First-principles data

ScTiO3 (R3m) / r2SCAN / formation energy from the elements -3.1 eV atom⁻¹
Au₈S (Immm) / AM05 (remark: doubtful: it includes the strain energy of another functional's geometry) / formation energy from the elements 0.3 eV atom⁻¹
Mg₂C₂O₃S₃ (C2) / SevenNet-l3i5 (machine-learned potential) / formation energy from the elements -1.1 eV atom⁻¹
LaAuSb2 (P4/nmm) / SCAN (remark: doubtful: it includes the strain energy of another functional's geometry) / formation energy from the elements -0.9 eV atom⁻¹